{"formula": "low-density a-InGaZnO4 (ρ = 5.53 g/cm³)", "case": "Ga atom (neighbours O at 1.76, 1.82 and 1.94 Å; H at 1.72 Å; nearest metal Zn at 3.03 Å; 1.72 Å from the defect) at an O vacancy holding one H (charge +1; as H on metal; the missing O was bonded to 1 In and 2 Ga; nearest metals Ga at 1.8 Å, Ga at 1.8 Å, In at 2.2 Å, Zn at 3.4 Å and In at 3.4 Å)", "xc": "r²SCAN ΔSCF", "remark": "not checked against measurements; a learned potential made the glass; without the cell's charged background, about 0.2 eV higher per unit of positive charge", "Ga 2p core-level binding energy shift relative to the Ga average in the defect-free film [eV]": 0.69}